First-principles data

Crystal	Case	Method	Remark	Result
a-InGaZnO (In:Ga:Zn = 1:4:1)	Ga atom (bonded to 5 O and 1 H; to 6 O without the defect; 2.11 Å from the defect) at an O vacancy holding one H (charge +1; as H on metal; the missing O was bonded to 1 In and 3 Ga; nearest metals Ga at 1.9 Å, Ga at 2.1 Å, Ga at 2.5 Å, In at 2.5 Å and Ga at 3.2 Å)	HSE06 on r2SCAN geometries	such values missed their lab check; a learned potential made the glass	quadrupole coupling C_Q of ⁷¹Ga -15.4 MHz
a-GaZnO (Ga:Zn = 5:1)	Ga atom (with a share of the trapped electrons; neighbours O at 1.87, 1.94, 1.95 and 2.03 Å; nearest metal Ga at 2.47 Å; 4.9 Å from the defect) at interstitial H (charge -1; as a hydroxyl; nearest metals Ga at 2.3 Å, Zn at 2.4 Å, Ga at 2.6 Å, Ga at 3.1 Å and Zn at 3.2 Å)	LAK on r2SCAN geometries	such values missed their lab check; a learned potential made the glass; metals trap two of the electrons; the sign means little, as η is near 1	quadrupole coupling C_Q of ⁷¹Ga 19.1 MHz; field-gradient asymmetry η 0.88
a-GaZnO (Ga:Zn = 1:1)	Ga atom (bonded to 4 O; 3.83 Å from the defect) at an O vacancy holding one H (charge +1; as H on metal; the missing O was bonded to 1 Ga and 3 Zn; nearest metals Zn at 1.9 Å, Zn at 1.9 Å, Ga at 2.0 Å, Zn at 2.4 Å and Zn at 3.7 Å)	LAK on r2SCAN geometries	such values missed their lab check; a learned potential made the glass	quadrupole coupling C_Q of ⁷¹Ga -14.2 MHz
a-InGaO (In:Ga = 1:5)	Ga atom (bonded to 4 O; to 5 O without the defect; 3.16 Å from the defect) at interstitial H (charge +1; as a hydroxyl; nearest metals Ga at 2.3 Å, Ga at 2.5 Å, Ga at 2.5 Å, Ga at 2.7 Å and Ga at 3.2 Å)	LAK on r2SCAN geometries	such values missed their lab check; a learned potential made the glass	quadrupole coupling C_Q of ⁷¹Ga -23.6 MHz